| compound | space group | theory | remark | formation enthalpy [eV per atom] |
|---|---|---|---|---|
| rhombohedral lead nickel telluride Pb3NiTe4 | R3m, no. 160 | SevenNet-l3i5 (machine-learned potential) | doubtful: it includes the strain energy of another functional's geometry | -0.1 |
| rhombohedral scandium vanadium carbide ScVC2 | R-3m, no. 166 | RPBE | doubtful: it includes the strain energy of another functional's geometry | -0.5 |
| rhombohedral Ga2NP | R3m, no. 160 | PBEsol | - | -0.2 |
| hexagonal Ti3Co3SiGe2 | P-62m, no. 189 | PET-OMat-S (machine-learned potential) | - | -0.7 |
| SnPbSeTe | P4/mmm | PET-OMAD-S (machine-learned potential) | - | -0.4 |
| cubic BaSnZrNbO6 | F-43m, no. 216 | PBEsol | - | -2.7 |
| monoclinic PdRu3GeSi3 | Pm, no. 6 | r²SCAN | - | -0.5 |
| CoNiSi2 | Pmn21 | r²SCAN | doubtful: it includes the strain energy of another functional's geometry | -0.5 |
| monoclinic indium gallium antimonide InGa5Sb6 | Cm, no. 8 | PBEsol | - | -0.1 |
| VW2NbS8 | Pmm2 | r2SCAN+rVV10 | doubtful: it includes the strain energy of another functional's geometry | -1.1 |
| orthorhombic ordered Na0.5Li0.5Ge | Imm2, no. 44 | PET-MAD-S 1.6 (machine-learned potential) | - | 0.0 |
| cubic intermetallic AgCuAuSn | F-43m, no. 216 | MACE-MPA-0 (machine-learned potential) | - | 0.0 |